{"compound": "Rh₃Pt₆Zn₂Cd", "space_group": "C2/m, monoclinic", "method": "WC", "electronic density of states near the Fermi level (within about 0.4 eV) [states/eV per atom]": 0.786}
{"compound": "Ba2InO4", "space_group": "I4/mmm", "method": "HSEsol", "electronic density of states near the Fermi level (within about 0.2 eV) [states/eV per atom]": 0.392}
{"compound": "In5GaS8", "space_group": "I-4", "system": "-2% uniaxial strain along [110]", "method": "PBEsol", "electronic density of states near the Fermi level (within about 0.4 eV) [states/eV per atom]": 0.209, "strain energy per atom [meV atom⁻¹]": -1.142, "tension-positive uniaxial stress [GPa]": 0.054}
{"compound": "HfTe₃", "space_group": "P2₁/m, monoclinic", "method": "HSE06+D3(BJ)", "ΔEf [eV per atom]": -0.78}
{"compound": "AuAg2Zn", "space_group": "I-4m2", "method": "HSEsol", "electronic density of states near the Fermi level (within about 0.2 eV) [states/eV per atom]": 0.231, "Fermi-surface average of vF [10⁵ m/s]": 15.21}
{"compound": "Y₂NiZnC", "space_group": "P4/mmm, tetragonal", "method": "PBEsol", "K0 [GPa]": 106}
{"compound": "Ta₂V₄C₃", "space_group": "P3m1, trigonal", "method": "r²SCAN", "ρ [g/cm^3]": 9.362, "mean nearest-neighbour (NN) spacing [Å]": 2.066, "lattice parameter a [Å]": 2.973, "cell length c [Å]": 13.95, "mean bond length between the V site and its 3 nearest neighbours [Å]": 2.037}
{"compound": "Be₄SeS₃", "space_group": "I4mm, tetragonal", "method": "r²SCAN", "directionally averaged hole effective mass (harmonic mean) [m₀]": 0.592}
{"compound": "gittinsite (CaZrSi₂O₇)", "method": "N12", "remark": "doubtful: it includes the strain energy of another functional's geometry", "ΔEf [eV per atom]": -3.13}
{"compound": "SrCd₂TeO₆", "space_group": "R3̄, rhombohedral", "method": "HSE06", "K0 [GPa]": 121}
{"compound": "CsRbK2CdAs2", "space_group": "R3m", "method": "B1WC", "volume per atom [Å³ per atom]": 41.2}
{"compound": "Ti₂Sn₂O₇", "space_group": "C2/m, monoclinic", "method": "MACE-MPA-0 (machine-learned potential)", "ΔEf [eV per atom]": -2.33}